triclinic Ta<sub>4</sub>VMoC<sub>4</sub> in P-1 | N12 | density of states within about 0.4 eV of the Fermi level: 0.583 states/eV per atom
orthorhombic Ta<sub>3</sub>MoSi<sub>2</sub> in Fmm2, (110) face, 4.3 Å slab | PBEsol | density of states within about 0.2 eV of the Fermi level: 0.717 states/eV per atom
NbRh2Zn in I4/mmm, neutral Rh vacancy, 32-atom cell, from the pure elements | r2SCAN | defect formation energy: 2.6 eV
Tl5Br4I in C2/m, (100) surface, 13.5 Å film | r2SCAN | electron affinity: 2.9 eV
tetragonal MnPdGa<sub>2</sub> in P4/mmm, (110) face, 5.9 Å slab | LDA | density of states within about 0.2 eV of the Fermi level: 0.717 states/eV per atom | spin polarisation near the Fermi level: -21.84 % | largest spin moment on one atom: 3.172 μB
tetragonal CaNiSi<sub>3</sub> in I4mm, neutral Ca-site vacancy (V<sub>Ca</sub>), 25-atom supercell, referenced to the pure elements | HSE06 (remark: doubtful: it includes the strain energy of another functional's geometry) | defect formation energy: 3.1 eV
tetragonal Ba<sub>2</sub>MgAg<sub>3</sub>Sn<sub>4</sub> in P-4m2, neutral Mg antisite on the Ag site (Mg<sub>Ag</sub>) (5-fold site), 30 atoms/cell | r2SCAN+SOC | density of states within about 0.4 eV of the Fermi level: 0.400 states/eV per atom
pyrochlore indium disilicate, Cr dopant on a Si site (Cr<sub>Si</sub>), site fraction 1/8 | HSE06 | substitution energy: 2.9 eV
tetragonal red lead, Ag dopant on a Pb site (Ag<sub>Pb</sub>) (3-fold site), site fraction 1/12 | r2SCAN+rVV10 | net spin moment of the cell: 1 μB | largest spin moment on one atom: 0.418 μB
YFePd6 in P4/mmm, Sr substituting for Y, 1 in 4 | PBEsol+DMFT | largest lasting moment of a d shell in the paramagnet: 3.036 μB | largest instantaneous moment of a d shell: 3.138 μB
cubic GdSc<sub>3</sub>Cu<sub>16</sub>Ga<sub>4</sub> in P-43m | PBEsol | calculated band gap: 0.0 eV
tetragonal Be<sub>2</sub>SSe in I-42d, Sb dopant on a S site (Sb<sub>S</sub>), site fraction 1/8 | SOGGA11 | substitution energy: 3.6 eV
monoclinic GaAl<sub>2</sub>PSb<sub>2</sub> in Cm | HSE06 | calculated widest gap near the Fermi level: 1.357 eV | calculated gap between filled and empty levels: 1.357 eV
rhombohedral Mg<sub>5</sub>Bi in R32 | PBEsol | energy of formation: 0.0 eV/atom
monoclinic TiVWSi<sub>6</sub> in P2 | TM | density of states within about 0.4 eV of the Fermi level: 0.367 states/eV per atom
Ca<sub>2</sub>PdAu, (010) surface slab, film thickness ~9 Å, plane indexed on the ordered lattice, Cu replacing the outermost Au atoms | LDA (remark: doubtful) | density of states within about 0.2 eV of the Fermi level: 0.448 states/eV per atom
tetragonal InGa<sub>2</sub>AlSb<sub>4</sub> in P-4m2, neutral Al antisite on the Sb site (Al<sub>Sb</sub>) (next to 2 Ga and 2 In), 32 atoms/cell | HSE06 | calculated widest gap near the Fermi level: 0.292 eV | calculated gap between filled and empty levels: 0.000 eV
monoclinic HfNbSe<sub>3</sub>Te in Pm | r2SCAN+rVV10 | bulk modulus: 37 GPa
Ag2CuSnS4 in I-4, As substituting for S, 25% As | PBEsol | density of states within about 0.4 eV of the Fermi level: 0.491 states/eV per atom
orthorhombic Cd<sub>2</sub>HgTe<sub>3</sub> in Imm2, (010) face, 13.8 Å slab | r2SCAN+D3(BJ)-ATM+SOC (remark: doubtful: it includes the strain energy of another functional's geometry) | surface energy: 0.3 J/m2
orthorhombic Na<sub>4</sub>CuAgCl<sub>6</sub> in Cmmm | r2SCAN (remark: doubtful: the cell and its end members may not have kept one structure) | energy of mixing from Na2AgCl3 and Na2CuCl3 in the I4/mmm structure: 0.873 meV/atom
tetragonal CaLa<sub>2</sub>Zn in P4mm, (110) face, 12.9 Å slab | v2-sregTM | work function: 3.0 eV
tetragonal K<sub>2</sub>SCl<sub>4</sub>Br<sub>2</sub> in I4/m, (101) face, 5.7 Å slab | MS1 (remark: doubtful: it includes the strain energy of another functional's geometry) | surface energy: 0.1 J/m2
ilmenite-type cadmium metastannate, vanadium dopant on a Sn site, site fraction 1/8 | DD-RSH-CAM (remark: doubtful) | calculated widest gap near the Fermi level: 3.748 eV; vs experiment: undoped CdSnO3 (ilmenite, R-3): band gap 3.07 eV
monoclinic Sb<sub>3</sub>AsSe<sub>6</sub> in P2<sub>1</sub>/m, 2D form, 1L | rVV10 | mean electron mass: 0.30 m_e
tetragonal Cs<sub>2</sub>AgAuCl<sub>2</sub>Br<sub>4</sub> in I4/mmm, (100) face, 3.8 Å slab | PBEsol | ionization energy: 6.0 eV
CsRbCaH4 in Cmcm | GW (G0W0@HSE06) | calculated band gap: 5.9 eV
rhombohedral PbAt<sub>2</sub> in R-3m, 2D form, 3-layer stack | r2SCAN+rVV10 | ionization energy: 5.9 eV
tetragonal Mg<sub>4</sub>TiPt<sub>5</sub> in P4/mmm, (110) face, 4.1 Å slab | HSE06 | density of states within about 0.2 eV of the Fermi level: 0.358 states/eV per atom
hexagonal MnAl<sub>6</sub>Si<sub>2</sub> in P-62m | HSE06 | calculated band gap: 0.0 eV
HfNH in F-43m | LDA (remark: doubtful: it includes the strain energy of another functional's geometry) | energy of formation: -1.4 eV/atom
triclinic H<sub>2</sub>CuSeO<sub>5</sub> in P-1, neutral F in an interstitial position (F<sub>i</sub>), 36-atom supercell, referenced to the pure elements | PBEsol | defect formation energy: -0.1 eV